Calculated properties

When Bi2OSr3 (#63) is calculated with r2SCAN+rVV10, the ρ is 6.31 g/cm3, the formation energy ΔEcp relative to the most competing phases is 40 meV atom⁻¹, the E_coh per atom is 3.95 eV per atom and the total density of states (TDOS) at EF is 0.15 per eV per atom.
We ran DFT (r2SCAN) on Mo4N6V (#182) and found that its mean atomic volume is 10.4 Å³/atom.
We ran r2SCAN+rVV10 on CHfO4 (#2) and found that its mean atomic volume is 10.6 Å³/atom.
We ran DFT (r2SCAN) on the (100) surface of InAl4N5 (P21) and found that its VBM depth below vacuum is 5.41 eV.
When gadolinium monoxide (#11) is calculated with DFT (r2SCAN), the mean atomic volume is 22.1 Å³/atom.
When LaSi3Sn3 (#148) is calculated with DFT (r2SCAN), the mean atomic volume is 24.4 Å³/atom.
We ran DFT (r2SCAN) on Al3GaO6 (#33) (no spin) and found that its ρ is 4.41 g/cm3 and its E_coh per atom is 6.04 eV per atom.
We ran DFT (r2SCAN) on CuO3Zn2 (#115) and found that its formation enthalpy is -1.30 eV per atom.
When Mg3O5Ta (#8) is calculated with DFT (r2SCAN), the magnetization M is 0.00 Bohr magnetons per atom.
We ran r2SCAN+rVV10 on NiSe5Te (#1) (remark: without spin-orbit coupling) and found that its calculated energy gap is 0.13 eV.
When AsCu3Te4 (#8) is calculated with hybrid DFT (HSE06), the calculated energy gap is 0.00 eV.
When Ga3In5Mg4 (#215) is calculated with DFT (r2SCAN), the mean atomic volume is 23.6 Å³/atom.
We ran DFT (r2SCAN) on Al8Cr2Mo(31-2) (#12) and found that its γ_surf is 1.35 J/m2.
We ran DFT (r2SCAN) on germanium(IV) sulfide(100) (#122) and found that its γ_surf is 0.53 J/m2.
We ran r2SCAN+rVV10 on Zn2AuSbO6 (I212121) and found that its magnetization M is 0.00 Bohr magnetons per atom.
We ran r2SCAN+U on CoSc2ZrO6 (Ibca) and found that its mean atomic volume is 11.9 Å³/atom.